Calculated properties

- LaSn2Pb (P4/mmm): PET-OMAD-S (machine-learned potential) transverse elastic wave velocity in the polycrystal 1.309 km s⁻¹, Debye temperature from elastic constants 145.4 K
- La3CdHg2 (P-3m1): PET-MAD-S 1.6 (machine-learned potential) transverse elastic wave velocity in the polycrystal 1.074 km s⁻¹, Debye temperature from elastic constants 116.8 K
- ordered Ga₀.₅Al₀.₅N (P4/mmm, tetragonal), (001) in-plane biaxial strain of +1.2%: DFT (PBEsol) transverse elastic wave velocity in the polycrystal 5.541 km s⁻¹, Debye temperature from elastic constants 875.7 K
- Na (P63/mmc): DFT-LDA transverse elastic wave velocity in the polycrystal 1.706 km s⁻¹, Debye temperature from elastic constants 177.0 K; vs experiment: Debye temperature = 159 K (hcp, calorimetric, low-temperature limit); Na (Im-3m): transverse speed of sound = 1620 m/s